Calculated properties

Calculations on substitutional Cr on the Ru sublattice at an anti-phase boundary on (112) in ruthenium monoaluminide (RuAl) in Pm-3m, #221 (displacement vector 1/2[11-1], after lateral displacement from the ideal structure) with DFT-r2SCAN yield a net atomic charge of Cr from Bader analysis, site nearest the fault plane of 0.46 e, a d_NN(Cr), site closest to fault plane of 2.444 Å, a Bader charge of Cr far from the fault of 0.24 e, a distance between Cr and its closest neighboring atom, far from the fault of 2.647 Å and a relaxation volume far from the fault of 2.2 Å³.
Calculations on Y,Ti-codoped polar orthorhombic (Pca2_1) Hf0.5Zr0.5O2 with Y on 12.5% and Ti on 6.25% of the cation sites and compensating vacancies on 3.12% of the O sites (zero stress, one Hf13Zr13Y4Ti2O62 special quasirandom structure (SQS)) with r2SCAN+rVV10 yield a V per cation of 33.78 Å³ and a mean anion polar displacement (fluorite reference) of 0.213 Å.
With optB88-vdW//r2SCAN+rVV10, we obtain for the reaction MoCl5 → MoCl4* + Cl* at a full inhibitor layer of acetylacetone (enol) (bound by Hacac → C5H7O2* + H*; 2.6 per nm²) on clean TiSi2(001) with the C54 structure (1.57 nm² periodic slab model) (remark: not checked against measurements; an unconfirmed saddle; its electronic state is in doubt; the adsorbed precursor is ionized, so this holds only at about one per cell; the inhibitors move aside, over an unknown barrier; the slab has a lower form) an activation barrier from the adsorbed state of -0.07 eV.
With ωB97M-V/SMD//B3LYP-D4, we obtain for the third transition state in the aqueous cleavage of the Si-N bond of Si(NHSiH3)2F-NHSiH3 (a cluster model of silicon nitride) by HF with H3O⁺ (3 further explicit waters, etchant at 1 mol/L, its parts already together, associative path; at this point: Si-O forms) a Wiberg bond order between the central Si and the leaving N of 0.77, an intrinsic atomic orbital partial charge on the central silicon atom of 1.87 e, an IAO atomic charge on the departing N atom of -1.19 e and a Wiberg bond index of the forming Si–O bond of 0.08.
With PBEsol (partly with r2SCAN force constants) + T-matrix and Boltzmann transport, we obtain for a Zn substitutional on Si (Zn_Si) in beta-trisilicon tetranitride in P63/m, #176 (charge state -2, free-carrier scattering neglected, defect concentration 1 × 10²⁰ cm⁻³) (remark: the same calculation in r2SCAN missed its lab check on dopants that give free carriers; this method makes the pure crystal's conductivity far too high) an average defect scattering rate of 2 THz phonons from mass contrast alone of 0.31 ns⁻¹, an average defect scattering rate of 3 THz phonons from mass contrast alone of 2.2 ns⁻¹, an average defect scattering rate of 4 THz phonons from mass contrast alone of 6.6 ns⁻¹, an average defect scattering rate of 6 THz phonons from mass contrast alone of 61 ns⁻¹, an average defect scattering rate of 8 THz phonons from mass contrast alone of 54 ns⁻¹ and an average defect scattering rate of 12 THz phonons from mass contrast alone of 43 ns⁻¹.
With DFT-r2SCAN, we obtain for the fcc Rh(111)/Rh(111) interface with 3.6 × 10¹⁴ O atoms/cm² between the two sides (stack order bottom → top, close-packed atomic rows parallel, both electrodes aligned) (remark: this method missed its lab check; an idealized interface; it has moments that may be an artifact) a separation energy per unit area at the weakest plane of 3.31 J m⁻².
With PW6B95-D3(BJ)//ωB97X-D3(BJ), we obtain for the homogeneous gas-phase protolytic reaction between AlH(CH3)2 and CH3OH producing Al(CH3O)(CH3)2 and H2 an enthalpy change from reactants to products at 298 K of -132.5 kJ/mol.
With ωB97M-V//ωB97X-D3(BJ), we obtain for the unimolecular decomposition of the free SeOBr2 cation to O + SeBr2⁺ (remark: not checked against measurements) an energy of dissociation at 0 K of 2.03 eV.